{"compound": "CsRbAgSb", "space_group": "P21/m", "system": "neutral Sb vacancy, 32-atom cell", "method": "HSE06", "remark": "doubtful: the moment doesn't fit the electron count, so bands are partly filled on this k-mesh", "theoretical maximum gap around the Fermi energy [eV]": 0.846, "theoretical HOMO-LUMO gap [eV]": 0.000, "total spin moment per cell [μ_B]": 0.750, "maximum local spin moment [μ_B]": 0.042}
{"compound": "ordered AuBr0.5I0.5", "system": "Au-site Zn in a sheet, 12.5% Zn", "method": "HSE06", "theoretical maximum gap around the Fermi energy [eV]": 1.264, "theoretical HOMO-LUMO gap [eV]": 0.000}
{"compound": "Ni3Zn2O8", "space_group": "#12", "method": "M06-HF", "theoretical maximum gap around the Fermi energy [eV]": 9.287, "theoretical HOMO-LUMO gap [eV]": 9.287}
{"compound": "InSb2O4Br", "space_group": "#123", "system": "Br-site Cl, 1 in 4", "method": "HSE06", "theoretical maximum gap around the Fermi energy [eV]": 1.783, "theoretical HOMO-LUMO gap [eV]": 1.783}
{"compound": "Si5Ge4Sn", "space_group": "Cm", "system": "neutral Sn-on-Ge antisite (next to 2 Ge, 1 Si and 1 Sn), 30-atom cell", "method": "HSE06", "theoretical maximum gap around the Fermi energy [eV]": 0.751, "theoretical HOMO-LUMO gap [eV]": 0.751}
{"compound": "ordered In0.8Al0.2Sb", "space_group": "#119", "system": "Sb-site Te (site 3 of 3), 20% Te", "method": "HSE06", "theoretical maximum gap around the Fermi energy [eV]": 0.246, "theoretical HOMO-LUMO gap [eV]": 0.000}
{"compound": "Rb2MnCl4", "space_group": "I4/mmm", "system": "I substituting for Cl (next to 1 Mn), 1 in 16", "method": "PBEsol", "theoretical maximum gap around the Fermi energy [eV]": 2.115, "theoretical HOMO-LUMO gap [eV]": 2.115}
{"compound": "Ag6Mo2O7F3Cl", "space_group": "#156", "method": "HISS+SOC", "theoretical maximum gap around the Fermi energy [eV]": 3.832, "theoretical HOMO-LUMO gap [eV]": 3.832}
{"compound": "SrGeF6", "space_group": "#148", "method": "DD-r2SCANH", "theoretical maximum gap around the Fermi energy [eV]": 13.21, "theoretical HOMO-LUMO gap [eV]": 13.21}
{"compound": "InGa4As5", "space_group": "I-4m2", "system": "neutral As vacancy (site 2 of 3), 30-atom cell", "method": "HSE06", "theoretical maximum gap around the Fermi energy [eV]": 0.501, "theoretical HOMO-LUMO gap [eV]": 0.000, "measured": "Ga0.8In0.2As (alloy, F-43m): band gap = 1.13 eV (film, 300 K, direct, epitaxial single crystal on (100) GaAs, n = 1e17 to 1e18 cm-3, electroreflectance)"}
{"compound": "La2W2O9", "space_group": "#2", "method": "r2SCAN50", "theoretical maximum gap around the Fermi energy [eV]": 7.682, "theoretical HOMO-LUMO gap [eV]": 7.682}
{"compound": "TeO2", "space_group": "Ima2", "system": "N substituting for O (site 2 of 3), 1 in 32", "method": "HISS", "theoretical maximum gap around the Fermi energy [eV]": 2.196, "theoretical HOMO-LUMO gap [eV]": 1.532, "total spin moment per cell [μ_B]": 1, "maximum local spin moment [μ_B]": 0.264, "measured": "undoped TeO2 (amorphous): optical gap = 3.44 eV"}
{"compound": "Cd4Hg2S5Te", "space_group": "#21", "system": "neutral vacancy on the Cd sublattice, 24-atom cell", "method": "PBEsol", "theoretical maximum gap around the Fermi energy [eV]": 0.538, "theoretical HOMO-LUMO gap [eV]": 0.000}
{"compound": "ordered Ga0.25Al0.75Sb", "space_group": "#25", "system": "neutral Ga-on-Al antisite (site 1 of 2), 32-atom cell", "method": "HSE06", "theoretical maximum gap around the Fermi energy [eV]": 1.368, "theoretical HOMO-LUMO gap [eV]": 1.368}
{"compound": "Zn2In2S5", "space_group": "#160", "system": "Zn-site Ag (site 1 of 2), 1 in 8", "method": "HSE06+D3(BJ)", "theoretical maximum gap around the Fermi energy [eV]": 1.618, "theoretical HOMO-LUMO gap [eV]": 0.000, "measured": "undoped Zn2In2S5 (IIIa, R3m): band gap = 2.65 eV (77 K, direct, E perpendicular to c, reflection)"}
{"compound": "Zr2Ni2GaSb", "space_group": "#43", "method": "r2SCAN", "theoretical maximum gap around the Fermi energy [eV]": 0.712, "theoretical HOMO-LUMO gap [eV]": 0.712}
{"compound": "MnGa2S2Se2", "space_group": "#5", "system": "Ga-site Si (site 1 of 2), 1 in 10", "method": "B3LYP", "theoretical maximum gap around the Fermi energy [eV]": 2.087, "total spin moment per cell [μ_B]": 24, "maximum local spin moment [μ_B]": 4.388}
{"compound": "Cd5ZnSe2Te4", "space_group": "#156", "method": "r2SCAN0", "theoretical maximum gap around the Fermi energy [eV]": 2.077, "theoretical HOMO-LUMO gap [eV]": 2.077}
{"compound": "CaInO2Cl", "space_group": "#12", "system": "neutral vacancy on the O sublattice (next to 1 Ca and 3 In), 30-atom cell", "method": "HSE06", "theoretical maximum gap around the Fermi energy [eV]": 2.696, "theoretical HOMO-LUMO gap [eV]": 2.696}
{"compound": "Cd2Hg5Te7", "space_group": "I-4m2", "method": "HISS", "theoretical maximum gap around the Fermi energy [eV]": 0.557, "theoretical HOMO-LUMO gap [eV]": 0.557}
{"compound": "Na6OTe2", "space_group": "#164", "method": "PBEsol", "theoretical maximum gap around the Fermi energy [eV]": 1.373, "theoretical HOMO-LUMO gap [eV]": 1.373}
{"compound": "ordered Hg0.25Zn0.75Se", "space_group": "#156", "method": "HSE06", "theoretical maximum gap around the Fermi energy [eV]": 1.204, "theoretical HOMO-LUMO gap [eV]": 1.204}
{"compound": "MnTe", "space_group": "I-4m2", "system": "Sb substituting for Te, 1 in 16", "method": "vdW-DF-C09", "theoretical maximum gap around the Fermi energy [eV]": 0.736, "theoretical HOMO-LUMO gap [eV]": 0.000, "measured": "undoped MnTe (NiAs type, P63/mmc): band gap = 1.27 eV"}
{"compound": "Rb2K2CdBi2", "space_group": "#166", "system": "Cd-site Tl, 1 in 4", "method": "PBEsol", "theoretical maximum gap around the Fermi energy [eV]": 0.204, "theoretical HOMO-LUMO gap [eV]": 0.000}